{"compound": "Rh7MoSe36Cl24", "space_group": "P1", "method": "r²SCAN+rVV10", "cell volume per atom [Å³/atom]": 26}